Calculated properties

- low-density a-InGaZnO₄ model with ρ = 4.75 g·cm⁻³, O atom (neighbours Ga at 1.82 Å (which has 4 O), Ga at 1.83 Å (4 O); 3.11 Å from the defect) at an O vacancy (charge 0; the missing O was bonded to 2 In, 1 Ga and 1 Zn; nearest metals Ga at 2.0 Å, Zn at 2.5 Å, In at 2.6 Å, In at 2.9 Å and Zn at 3.3 Å): r2SCAN with half a core hole (remark: such values missed their lab check; a learned potential made the glass) O K-edge absorption onset shift relative to the same atom without the defect -0.78 eV, centre-of-gravity shift of the O K-edge absorption spectrum with respect to the same atom in the defect-free cell -0.08 eV
- Ga-Zn-O in the amorphous phase (Ga:Zn at. ratio 1:2), O atom (neighbours Ga at 1.86 Å (which has 4 O), Ga at 1.91 Å (4 O), Zn at 2.05 Å (4 O), Zn at 2.05 Å (4 O); 3.43 Å from the defect) at an O vacancy (charge +2; the missing O was bonded to 1 Ga and 2 Zn; nearest metals Zn at 2.5 Å, Zn at 2.5 Å, Ga at 2.9 Å, Ga at 3.1 Å and Ga at 3.4 Å): r2SCAN with a full core hole (remark: such values missed their lab check; a learned potential made the glass; includes a lasting rearrangement of the glass) O K-edge absorption onset shift relative to the same atom without the defect 0.23 eV, centre-of-gravity shift of the O K-edge absorption spectrum with respect to the same atom in the defect-free cell 0.12 eV